First-principles data

Formula  Symmetry  Theory  Mn 3d orbital occupancy per atom  EF-referenced center of mass of the occupied Mn 3d partial DOS [eV]  V 3d orbital occupancy per atom  EF-referenced center of mass of the occupied V 3d partial DOS [eV]  Te 5s orbital occupancy per atom  EF-referenced center of mass of the occupied Te 5s partial DOS [eV]
Mn2VTe4  C2/m  r²SCAN  5.4  -3.73  3.9  -1.54  1.9  -11.48